Crystal  Symmetry  Case  measured  Method  Remark  Result
WI<sub>2</sub>Cl<sub>4</sub>  C2/m, #12  -  -  HSEsol  -  net magnetic moment 0.00 μB/atom
Na<sub>3</sub>Fe<sub>2</sub>S<sub>4</sub>  C2/c, #15  -  Na3Fe2S4 (Pnma): density = 2.71 g/cm³ (X-ray density, X-ray diffraction)  r2SCAN  -  density 2.76 g/cm³; energy above competing phases -55 meV/atom; cohesive energy 3.76 eV/atom
BaAc<sub>2</sub>P<sub>2</sub>  P4/nmm, #129  -  -  r2SCAN  -  net magnetic moment 0.02 μB/atom
BaCa<sub>3</sub>Si<sub>2</sub>O<sub>8</sub>  P2<sub>1</sub>/m, #11  -  -  r2SCAN  -  density 3.47 g/cm³; energy above competing phases 40 meV/atom; cohesive energy 6.16 eV/atom
delafossite cuprous ferrite  -  -  density = 5.52 g/cm³ (delafossite, synthetic)  r2SCAN  -  density 5.55 g/cm³; energy above competing phases 29 meV/atom; cohesive energy 4.78 eV/atom
β-OsP4  P-1  -  -  r2SCAN  -  volume 15.7 Å³/atom
MgTi<sub>3</sub>C  Pm-3m, #221  -  -  r2SCAN  -  formation energy -0.39 eV/atom
RaAl<sub>2</sub>Se<sub>4</sub>  I422, #97  -  -  HSEsol  -  formation energy -1.45 eV/atom
ScTiGe  P4/nmm  -  -  r2SCAN  -  density 4.92 g/cm³; energy above competing phases -43 meV/atom; cohesive energy 5.00 eV/atom; states at Fermi level 0.53 per eV per atom
aluminum tetraoxycarbide (Al<sub>4</sub>CO<sub>4</sub>)  Cc, #9  -  -  PBEsol, quasi-harmonic to first order  -  mean linear thermal expansion at 300 K by PBEsol 2.5 10⁻⁶/K; mean linear thermal expansion from 300 to 1000 K by PBEsol 4.4 10⁻⁶/K; mean Grüneisen parameter at 300 K by PBEsol 0.43
KPdCrF<sub>6</sub>  Pmmm, #47  transition: Néel  -  PBE force theorem, mean field  -  mean-field Néel temperature by the force theorem 411 K
NaThAu<sub>2</sub>Ge<sub>2</sub>  P-3m1, #164  -  -  r2SCAN  -  density 10.07 g/cm³; energy above competing phases 25 meV/atom; cohesive energy 4.15 eV/atom; states at Fermi level 0.66 per eV per atom
β-lithium nitride  -  -  Li3N (phase not stated): density = 1.27 g/cm³ (hexagonal)  r2SCAN  -  density 1.72 g/cm³; energy above competing phases 8 meV/atom; cohesive energy 2.82 eV/atom
EuRu<sub>4</sub>B<sub>4</sub>  P4<sub>2</sub>/n, #86  -  -  PBE  -  largest atomic moment 6.51 μB; magnetisation 0.61 T; size of the spin polarisation at Fermi level 11 %; lead of parallel spins over the best other order 1 meV per magnetic atom
Mn5O8  R-3m  -  -  r2SCAN+U  -  magnetisation 1.59 T; lead of parallel spins over the best other order 3 meV per magnetic atom
V<sub>2</sub>O<sub>2</sub>N  Cc, #9  -  -  r2SCAN  -  largest atomic moment 1.30 μB; magnetisation 0.71 T; size of the spin polarisation at Fermi level 100 %; lead of parallel spins over the best other order 15.8 meV per magnetic atom
SmB3O6  C2/c, no. 15  -  -  PBE0  4f levels left out  calculated band gap 8.19 eV
Li<sub>6</sub>Ni<sub>5</sub>O<sub>5</sub>F<sub>6</sub>  I4/mmm, #139  -  -  r2SCAN+U  -  volume 8.7 Å³/atom
TlRuO3  R-3  double counting: following, kelvin: 600  -  PBEsol+DMFT at 600 K, paramagnetic  -  paramagnet's gap by DMFT 0.0 eV; mass enhancement by DMFT 2.1; electronic heat capacity coefficient γ by DMFT, per formula unit 6.8 mJ/(mol K²); paramagnet's largest lasting local moment along one axis by DMFT 1.0 μB; largest instantaneous local moment along one axis by DMFT 1.89 μB
LaAgAu  Pnma, #62  -  -  PBEsol, quasi-harmonic to first order  -  mean linear thermal expansion at 300 K by PBEsol 14.3 10⁻⁶/K; mean linear thermal expansion from 300 to 1000 K by PBEsol 14.6 10⁻⁶/K; mean Grüneisen parameter at 300 K by PBEsol 1.99; thermal pressure coefficient at 300 K by PBEsol 3.55 MPa/K
β-hafnium nitride bromide  -  -  -  HSEsol  -  formation energy -1.89 eV/atom
YMgGe  P-62m, #189  -  -  r2SCAN  -  volume 22.1 Å³/atom
BaEu<sub>2</sub>TiO<sub>5</sub>  Immm, #71  -  -  r2SCAN  -  largest atomic moment 6.54 μB; magnetisation 1.23 T; size of the spin polarisation at Fermi level 100 %; lead of parallel spins over the best other order 11 meV per magnetic atom
Mn4Ir4H  P4/mmm  -  -  r2SCAN  -  net magnetic moment 0.00 μB/atom